First-principles data

Within rigid-ion Morse (force field), cubic BaSnO₃ [Pm-3m, No. 221] (biaxially strained by +1% in the (111) plane) is found to have a strain energy of 2.717 meV/atom and an average of the two in-plane principal stresses (tension taken as positive) of 3.054 GPa.
Within DFT-PBE, Sc₂InAlN₄ [P2/m, No. 10] ([001] axis strained by +2.25%, remaining dimensions unchanged) is found to have a strain energy of 6.700 meV/atom and a σ_uniaxial (tensile > 0) of 8.617 GPa.
Ga₂Al₄As₃Sb₃ [Cm, No. 8] (biaxially strained by -1.5% in the (100) plane) was studied in DFT-PBEsol, where its strain energy equals 3.577 meV/atom and its average of the two in-plane principal stresses (tension taken as positive) equals -1.473 GPa.
β-PtI₂ [P2₁/c, No. 14] (under +4.5% shear between [100] and [010]) was studied in DFT (LDA), where its strain energy equals 5.601 meV/atom and its shear component of the stress tensor equals 1.407 GPa.
Within MACE-MPA-0 (machine-learned potential), Ti₃Nb₂C₂N₃ [Imm2, No. 44] (biaxially strained by -0.75% in the (001) plane) is found to have a strain energy of 2.090 meV/atom and an average of the two in-plane principal stresses (tension taken as positive) of -4.384 GPa.
Within PET-MAD-S 1.6 (machine-learned potential), TaVN₂ [P-6m2, No. 187] (biaxially strained by +2.4% in the (10-10) plane, cell otherwise fixed) is found to have a strain energy of 26.49 meV/atom and an average of the two in-plane principal stresses (tension taken as positive) of 17.72 GPa.
Within CHGNet 0.3.0 (machine-learned potential), Nb₂TiVO₈ [Cm, No. 8] ([001] axis strained uniaxially by -0.75%) is found to have a strain energy of 0.213 meV/atom and a σ_uniaxial (tensile > 0) of -0.656 GPa.
NbSbO₅ [Cc, No. 9] (biaxially strained by -2.4% in the (001) plane, cell otherwise fixed) was studied in DFT-PBE, where its strain energy equals 15.00 meV/atom and its average of the two in-plane principal stresses (tension taken as positive) equals -8.130 GPa.
CaBi₂SnO₆ [R-3, No. 148] (biaxially strained by -0.75% in the (0001) plane) was studied in PBE+D3(BJ), where its strain energy equals 1.167 meV/atom and its average of the two in-plane principal stresses (tension taken as positive) equals -1.691 GPa.
4H-SiC ([11-20] axis strained uniaxially by +1%) was studied in LAK, where its strain energy equals 1.599 meV/atom and its σ_uniaxial (tensile > 0) equals 4.972 GPa.
Within Tersoff (force field), hexagonal-diamond Ge (biaxially strained by +3.6% in the (10-10) plane, cell otherwise fixed) is found to have a strain energy of 31.95 meV/atom and an average of the two in-plane principal stresses (tension taken as positive) of 5.814 GPa.
InGaO₃ [Cm, No. 8] ([001] axis strained uniaxially by +0.8%) was studied in CHGNet 0.3.0 (machine-learned potential), where its strain energy equals 0.265 meV/atom and its σ_uniaxial (tensile > 0) equals 0.801 GPa.
NbW₆ [Fmmm, No. 69] ([100] axis strained uniaxially by -2%) was studied in DFT-PBEsol, where its strain energy equals 8.793 meV/atom and its σ_uniaxial (tensile > 0) equals -8.826 GPa.
ordered Na₀.₅Li₀.₅S [P6₃/mmc, No. 194] (biaxially strained by +1.5% in the (0001) plane) was studied in DFT-HSE06 (remark: doubtful: it includes the strain energy of another functional's geometry), where its strain energy equals 2.868 meV/atom.
SnPb₂S₃ [I4/mmm, No. 139] ([001] axis strained by +1.5%, remaining dimensions unchanged) was studied in DFT-PBE, where its strain energy equals 2.159 meV/atom and its σ_uniaxial (tensile > 0) equals 1.688 GPa.
CuInW₂O₈ [C2/c, No. 15] (biaxially strained by +1% in the (001) plane) was studied in AM05, where its strain energy equals 1.305 meV/atom and its average of the two in-plane principal stresses (tension taken as positive) equals 1.696 GPa.